Calculated properties

r2SCAN+rVV10 predicts that Hf₂ZrMoN₄ (P2/m) (remark: doubtful: it includes the strain energy of another functional's geometry) has a formation energy of -1.69 eV per atom.

PET-MAD-S 1.6+D3(BJ) (machine-learned potential) gives In₄Te₂SeS (P3m1) a formation energy of -0.56 eV per atom.